formula & symmetry & theory & result \\
\hline
Y3Au3Al8 & C2/m & r²SCAN & Y 4d orbital occupancy per atom 2.3; yttrium 4d band centre (filled states only, Fermi level at zero) -2.47 eV; Au 5d orbital occupancy per atom 9.5; gold 5d band centre (filled states only, Fermi level at zero) -5.82 eV; Al 3p orbital occupancy per atom 2.3; aluminum 3p band centre (filled states only, Fermi level at zero) -3.59 eV \\
K$_2$W$_3$O$_9$(TeO$_3$) & P2$_1$/c & r²SCAN & density-of-states mass of conduction electrons 3.8 m₀; effective density of states in the conduction band at 300 K 1.9e+20 cm^-3; energy separation to the next conduction band 0.00 eV; effective mass (holes) 7.5 m₀; hole density-of-states effective mass 7.4 m₀; effective valence band density of states (300 K) 5e+20 cm^-3 \\
Y5PtSe4 & I4/mmm & r²SCAN & interband part of Im ε(ω) at a photon energy of 3 eV 3.5; interband part of Im ε(ω) at a photon energy of 5 eV 6.5 \\
RbNiMnS$_3$ & P2$_1$/m & r²SCAN & abs(C$_Q$) for Mn 9.07 MHz; highest-frequency Mn NQR line 2.68 MHz \\
La$_3$Ag$_2$Al & P$\bar{3}$m1 & r²SCAN & La 5d contribution to N(E$_F$) in states per eV per La atom 1.26; La 4f contribution to N(E$_F$) in states per eV per La atom 0.10; Ag 4d contribution to N(E$_F$) in states per eV per Ag atom 0.093; Al 3p contribution to N(E$_F$) in states per eV per Al atom 0.47 \\
Sc$_4$CoNi$_2$Pt & R$\bar{3}$m & r²SCAN & Pt 5d orbital occupancy per atom 9.0; platinum 5d band centre (filled states only, Fermi level at zero) -4.18 eV \\
NaLiPbF$_6$ & P$\bar{3}$1c & r²SCAN & band-gap shift per unit pressure -2.5 meV/GPa; calculated volumetric deformation potential of the energy gap 0.08 eV; bulk modulus −V(∂P/∂V) 32.9 GPa \\
Ti$_2$Ni$_9$In & P4/mmm & r²SCAN & reflectivity for light of wavelength 450 nm 63 %; reflectivity for light of wavelength 550 nm 65 %; reflectivity for light of wavelength 633 nm 69 %; reflectivity for light of wavelength 650 nm 69 % \\